Computed values

formula	symmetry	system	theory	distance from the Mo atom to its nearest neighbour, Si (charge 0) [Å]	displacement of the Mo atom from the lattice site (charge 0) [Å]	distance from the Mo atom to its nearest neighbour, Si (charge -1) [Å]	displacement of the Mo atom from the lattice site (charge -1) [Å]
diamond cubic Si	Fd-3m	substitutional Mo	r2SCAN	2.44	0.15	2.39	0.10